Simulation summary

Within r²SCAN, La_i in amorphous Si3N4 (total charge +1, sample mean over the set of cells) (remark: a learned potential made the glass; the guest binds to a flaw of the glass in some cells) is found to have a Bader charge of La in the initial state of the migration of 2.07 e, a total magnetization at the starting point of the migration path of 0 μ_B, a nearest-neighbour distance of La in the initial state of migration of 2.42 Å and a strain energy of the glass in the initial state of migration of 5.60 eV.
Within r²SCAN, La_i in amorphous Ga2O3 (total charge +3, sample mean over the set of cells) (remark: a learned potential made the glass) is found to have a Bader charge of La in the initial state of the migration of 2.23 e, a total magnetization at the starting point of the migration path of 0 μ_B, a nearest-neighbour distance of La in the initial state of migration of 2.30 Å and a strain energy of the glass in the initial state of migration of 3.83 eV.
Within r²SCAN, a single La impurity in organosilicate low-k glass (SiCOH) with one methyl group for each three Si (total charge +1, sample mean over the set of cells) (remark: the glass is a bond-switching model) is found to have a q_Bader(La) at the migration saddle of 1.77 e, a total magnetization at the diffusion saddle point of 0 μ_B, a nearest-neighbor distance of La at the transition state of migration of 2.12 Å and a deformation energy of the glass at the diffusion transition state of 7.23 eV.
Within r²SCAN, interstitial H next to interstitial O in hexagonal La2O3 (P-3m1) (charge -1, on the O site with 6 La at 2.73 Å) is found to have an average partial charge from Bader analysis of 2 lanthanum atoms 5.3 Å away from the defect center of 2.06 e.
Within r²SCAN, an extra La atom in amorphous SiO2 (charge 0, mean over cells' lowest sites) (remark: a learned potential made the glass) is found to have a La Bader charge of 2.12 e and a total spin magnetic moment of 1 μ_B.
La_i in amorphous InGaZnO4 (total charge +3, sample mean over the set of cells) was studied in r²SCAN (remark: a learned potential made the glass), where its q_Bader(La) at the migration saddle equals 2.11 e, its total magnetization at the diffusion saddle point equals 0 μ_B, its nearest-neighbor distance of La at the transition state of migration equals 2.20 Å and its deformation energy of the glass at the diffusion transition state equals 6.11 eV.
an extra La atom in amorphous TiO2 (charge +3, mean over cells' lowest sites) was studied in r²SCAN (remark: a learned potential made the glass), where its La Bader charge equals 2.26 e and its total spin magnetic moment equals 0 μ_B.
Within r²SCAN, Cu-site La at the (111) ISF in copper (Fm-3m, #225) is found to have a lanthanum Bader net charge at the nearest site to the fault plane of 1.11 e, a shortest interatomic distance from La at the site adjacent to the fault plane (closest site) of 2.687 Å, a lanthanum Bader net charge away from the fault (bulk-like site) of 1.09 e, a shortest interatomic distance to La at a site far from the fault of 2.686 Å and a relaxation volume Ω_rel in the bulk-like region distant from the fault of 22.4 Å³.
an interstitial La atom in OSG (SiCOH) with two methyl groups per three Si atoms (charge +2 e, most stable site in each amorphous cell, cell-averaged) was studied in r²SCAN (remark: the glass is a bond-switching model), where its La Bader charge equals 1.76 e and its total spin magnetic moment equals 1 μ_B.
Ir-site La at the energy barrier top for 1/6[11-2] shear on (111) in iridium (Fm-3m, #225) was studied in r²SCAN, where its lanthanum Bader net charge at the nearest site to the fault plane equals 1.29 e, its shortest interatomic distance from La at the site adjacent to the fault plane (closest site) equals 2.757 Å, its lanthanum Bader net charge away from the fault (bulk-like site) equals 1.27 e, its shortest interatomic distance to La at a site far from the fault equals 2.797 Å and its relaxation volume Ω_rel in the bulk-like region distant from the fault equals 12.5 Å³.
La_i in amorphous AlN (charge +3 e, most stable site in each amorphous cell, cell-averaged) was studied in r²SCAN (remark: a learned potential made the glass), where its La Bader charge equals 1.93 e and its total spin magnetic moment equals 0 μ_B.
Within r²SCAN, Rh-site La at the energy barrier top for 1/6[11-2] shear on (111) in metallic rhodium (Fm-3m, #225) is found to have a lanthanum Bader net charge at the nearest site to the fault plane of 1.21 e, a shortest interatomic distance from La at the site adjacent to the fault plane (closest site) of 2.716 Å, a lanthanum Bader net charge away from the fault (bulk-like site) of 1.19 e, a shortest interatomic distance to La at a site far from the fault of 2.765 Å and a relaxation volume Ω_rel in the bulk-like region distant from the fault of 13.2 Å³.